Computed values

Compound	Space group	System	Method	Remark	Mean atomic volume [Å^3/atom]
cubic ordered Ba<sub>0.25</sub>Sr<sub>0.75</sub>O	Pm-3m	(001) in-plane biaxial strain of -1%	HISS	-	17.8
orthorhombic B<sub>4</sub>P<sub>2</sub>AsSb	Amm2	pressure: 7.5 GPa	GFN1-xTB (tight binding)	-	12.8
trigonal CaPtWO<sub>6</sub>	P312	-	HSE06	-	13.0
tetragonal NaLaVO<sub>4</sub>	P4/nmm	-2.25% [001] uniaxial strain	HSE12	not the ground state	12.6